r2SCAN+rVV10 with HSE06 band edges run on cubic niobium carbide (100)/monoclinic aluminum niobate (110) interface (remark: this method failed a lab check: a barrier's change between two metals on one substrate) finished: n-type Schottky barrier height = 1.31 eV, p-type Schottky barrier height = 3.81 eV
r2SCAN+rVV10 with HSE06 band edges run on C2/m SrBi2O4(100) on P3221 SiO2(10-11), fit 2 finished: barrier height for holes going from SrBi2O4 to SiO2 = 1.61 eV, barrier height for electrons going from SiO2 to SrBi2O4 = -2.72 eV
r2SCAN+rVV10 run on P21/c MoO2(10-1) on I4/mmm Bi2O2Te(112) (remark: this method failed a lab check: work of separation) finished: work of separation W_sep = 0.681 J m⁻²
r2SCAN+rVV10 run on Pmn21 Cu2MgSiSe4(110) on Fm-3m CaO(100) finished: work of separation W_sep = 0.547 J m⁻², minimum atom–atom distance between film and substrate = 1.96 angstrom, potential step due to the interface dipole = 1.66 eV
r2SCAN+rVV10 run on hexagonal magnesium(0001)/fcc aluminum(111) interface finished: work of separation W_sep = 1.43 J m⁻², minimum atom–atom distance between film and substrate = 2.76 angstrom, interfacial contact potential = -0.265 eV
r2SCAN+rVV10 with HSE06 band edges run on ZrSSe/WSeTe van der Waals heterostructure (remark: unreliable, as it has next to no gap) finished: barrier height for electrons going from WSeTe to ZrSSe = -1.37 eV
r2SCAN+rVV10 with HSE06 band edges run on spinel magnesium indium sulfide (100) on a tetragonal Cu2HgGeS4(001) substrate finished: barrier height for holes going from MgIn2S4 to Cu2HgGeS4 = -2.02 eV, barrier height for electrons going from Cu2HgGeS4 to MgIn2S4 = -0.374 eV
r²SCAN run on NiSi2 on InP(110) finished: interfacial energy γ = 0.930 J m⁻²
r2SCAN+rVV10 run on Fm-3m PbS(100) on Fd-3m Si(110), fit 2 finished: work of separation W_sep = 1.17 J m⁻², minimum atom–atom distance between film and substrate = 2.14 angstrom, potential step due to the interface dipole = -1.04 eV
r2SCAN+rVV10 run on Fm-3m Pt(111) on Fm-3m Cs2ZrCl6(111) (remark: this method failed a lab check: work of separation) finished: work of separation W_sep = 0.462 J m⁻²
r2SCAN+rVV10 with HSE06 band edges run on fcc gold(100)/tetragonal Rb2HgO2(001) interface, coincidence cell 2 (remark: this method failed a lab check: a barrier's change between two metals on one substrate) finished: n-type Schottky barrier height = 2.65 eV, p-type Schottky barrier height = 0.745 eV
r2SCAN+rVV10 run on hexagonal PtSb(10-11)/tetragonal tin dioxide (110) interface, coincidence cell 2 finished: minimum atom–atom distance between film and substrate = 2.07 angstrom, potential step due to the interface dipole = -1.42 eV
r2SCAN+rVV10 run on cubic potassium tantalate (110)/cubic strontium titanate (110) interface, coincidence cell 2 finished: work of separation W_sep = 3.08 J m⁻², minimum atom–atom distance between film and substrate = 1.97 angstrom, potential step due to the interface dipole = -0.0422 eV
r²SCAN run on LaGa2Al2 (space group I4/mmm, #139), (110) face finished: work function = 3.80 eV
r2SCAN+rVV10 run on fcc platinum(100)/orthorhombic barium carbonate (101) interface (remark: this method failed a lab check: work of separation) finished: work of separation W_sep = 0.750 J m⁻²
r2SCAN+rVV10 with HSE06 band edges run on cubic zinc selenide (110) on a cubic boron phosphide (110) substrate finished: barrier height for holes going from ZnSe to BP = -0.996 eV, barrier height for electrons going from BP to ZnSe = -0.605 eV
r2SCAN+rVV10 with HSE06 band edges run on rhombohedral Bi2Te2Se(0001) on a hexagonal potassium arsenide (0001) substrate finished: barrier height for holes going from Bi2Te2Se to K3As = -0.777 eV, barrier height for electrons going from K3As to Bi2Te2Se = -1.21 eV
r2SCAN+rVV10 run on fcc aluminum(110)/orthorhombic potassium cuprate(III) (110) interface (remark: this method failed a lab check: work of separation) finished: work of separation W_sep = 0.913 J m⁻²
r2SCAN+rVV10 run on I4/m Hf5Te4(110) on Fm-3m TiN(100) finished: work of separation W_sep = 1.01 J m⁻², minimum atom–atom distance between film and substrate = 2.23 angstrom, interfacial contact potential = 0.722 eV
r2SCAN+rVV10 with HSE06 band edges run on chalcopyrite copper aluminum ditelluride (110) on a cubic magnesium stannide (110) substrate finished: barrier height for holes going from CuAlTe2 to Mg2Sn = -1.05 eV, barrier height for electrons going from Mg2Sn to CuAlTe2 = 1.02 eV
r2SCAN+rVV10 run on Fm-3m LaH2(110) on P63/mmc GaSe(0001) finished: minimum atom–atom distance between film and substrate = 3.04 angstrom, potential step due to the interface dipole = -2.01 eV
r2SCAN+rVV10 with HSE06 band edges run on BiITe/molybdenum disulfide van der Waals heterostructure finished: barrier height for electrons going from MoS2 to BiITe = -0.500 eV
r2SCAN+rVV10 run on cubic magnesium germanide (111)/cubic silicon(111) interface finished: minimum atom–atom distance between film and substrate = 2.59 angstrom
r2SCAN+rVV10 run on ZrSi2-type hafnium digermanide (001)/monoclinic niobium pentoxide (100) interface (remark: this method failed a lab check: work of separation) finished: work of separation W_sep = 1.14 J m⁻²
r2SCAN+rVV10 run on Fm-3m Ac(100) on Fm-3m Th(100) finished: work of separation W_sep = 1.59 J m⁻², minimum atom–atom distance between film and substrate = 3.43 angstrom, interfacial contact potential = -0.936 eV
r²SCAN run on TiMo5 (space group C2/m, #12) finished: net magnetization = 0.00 Bohr magnetons per atom
r2SCAN+rVV10 run on bilayer of TiOBr finished: ideal work of separation = 0.238 J m⁻², shear stiffness per unit area = 16.6 GPa/nm, vertical distance between the layers' facing surface atoms = 2.90 angstrom
r2SCAN+rVV10 with HSE06 band edges run on magnesium thioaluminate/hafnium trisulfide van der Waals heterostructure (remark: this method failed a lab check: barrier for holes) finished: barrier height for holes going from HfS3 to MgAl2S4 = -0.635 eV
r2SCAN+rVV10 with HSE06 band edges run on indium monoselenide monolayer supported on lead(100) (remark: this method failed a lab check: a barrier's change between two contacts, against spectra) finished: n-type Schottky barrier height = 0.153 eV, p-type Schottky barrier height = 2.26 eV
r2SCAN+rVV10 run on titanium disilicide (010) (Cmcm)/orthorhombic SrCaSn(100) interface finished: minimum atom–atom distance between film and substrate = 2.71 angstrom, potential step due to the interface dipole = 2.04 eV
r2SCAN+rVV10 run on rhombohedral RbSmO2(10-14)/cubic gallium arsenide (111)A interface, coincidence cell 2 finished: work of separation W_sep = 0.842 J m⁻², minimum atom–atom distance between film and substrate = 1.97 angstrom, potential step due to the interface dipole = -2.98 eV
r2SCAN+rVV10 run on cubic rubidium fluoride (100)/monoclinic tantalum oxynitride (111) interface finished: work of separation W_sep = 0.463 J m⁻², minimum atom–atom distance between film and substrate = 2.03 angstrom, potential step due to the interface dipole = -1.63 eV